Q: What does r2SCAN meta-GGA give for Na2UO4 in Pbam (+3% shear strain between [010] and [100]) (remark: doubtful)?
A: The electron effective mass is 9.32 m_e.

Task: estimate the rVV10 result for CSe2 in Cmce (at 3 GPa).
Answer: electron effective mass 0.68 m_e

Q: What does DFT (PBEsol) give for Cd2Sc3AlO8 in R-3m?
A: The electron effective mass is 0.33 m_e.

Q: What does MS1 give for Mg2Cd2SSe3 in P3m1?
A: The electron effective mass is 0.18 m_e.

Task: estimate the AM05 result for HfTi2SiC4 in P3m1.
Answer: electron effective mass 0.63 m_e

Task: estimate the rVV10 result for C2H4N2Se2 in P21/c.
Answer: electron effective mass 1.10 m_e

Task: estimate the GLLB-SC result for stannic sulfide in Fd-3m (at 2 GPa).
Answer: electron effective mass 0.42 m_e

Q: What does HISS+SOC give for NaNbTe2 in P-6m2?
A: The electron effective mass is 0.42 m_e.

Q: What does rVV10 give for C4H10 in P21/c (at 4 GPa)?
A: The electron effective mass is 1.87 m_e.

Task: estimate the DFT (PBEsol) result for Mg3MoO6 in C2/m.
Answer: electron effective mass 1.17 m_e

Task: estimate the DFT (PBEsol) result for CdCr2GeO6 in R3 (lattice parameters set to CdCr2SnO6 values).
Answer: electron effective mass 1.35 m_e

Task: estimate the HSE06+D3 result for niobia in P-1 (at 8 GPa).
Answer: electron effective mass 1.31 m_e
Experimentally, Nb2O5 (α) has an electron mass of 4 m_e (oxygen-deficient, n-type, Seebeck effect).